Calculations on trigonal Te (space group P3_121) ((0001)-plane biaxial strain: -2%) with GGA-PBE yield a lowest optical phonon at the zone centre (negative if imaginary) of 80.14 cm⁻¹.

Calculations on VO2(B) (space group C2/m) (uniaxial strain ∥ [100]: -3%) with r²SCAN yield a density of states within about 0.4 eV of the Fermi level of 0.351 states/eV per atom, a spin polarisation near the Fermi level of 99.86 % and a largest spin moment on one atom of 1.203 μB.

Calculations on CoNi4Cu5 (space group P-6m2) ((0001)-plane biaxial strain: -1.5%) with rev-vdW-DF2 (remark: doubtful) yield a density of states within about 0.2 eV of the Fermi level of 1.121 states/eV per atom, an energy relative to the unstrained cell of 6.528 meV/atom and a mean in-plane stress, positive in tension of -6.492 GPa.

Calculations on CoNi2Si6 (space group P-3m1) with PET-MAD-S 1.6 (machine-learned potential) yield a volume of 12.7 Å³/atom.

Calculations on H-LaBO3 (space group P2_1/m) with HSE yield a calculated smallest direct gap of 6.537 eV.

With r²SCAN, we obtain for RbAuSe (space group Cmcm) ((001)-plane biaxial strain: +4.5%) an energy relative to the unstrained cell of 10.57 meV/atom and a mean in-plane stress, positive in tension of 1.030 GPa.

With SevenNet-l3i5 (machine-learned potential), we obtain for TiMoN2 (space group P3m1) a formation energy of -1.01 eV/atom.

Calculations on Li2TaNbO6 (space group R3) (+4.5% uniaxial strain along [1-100], other dimensions held) with HSE06@PBE yield a calculated smallest direct gap of 5.271 eV.

With r²SCAN, we obtain for K2SnBr6 (space group P4/mnc) a calculated smallest direct gap of 2.015 eV.

With SevenNet-l3i5 (machine-learned potential), we obtain for Nb2PtNiSi2 (space group P2_1/m) a bulk modulus of 203 GPa.

Calculations on Ta3W2C5 (space group R-3m) (under 4 GPa pressure) with r2SCAN+rVV10 (remark: doubtful) yield a density of states within about 0.2 eV of the Fermi level of 0.309 states/eV per atom.

With r²SCAN, we obtain for AgInW2O8 (space group P2/c) (-1.6% biaxial strain in the (001) plane) a longest distance from W to its first shell of neighbours of 2.195 Å and a strain normal to the (001) plane of 1.285 %.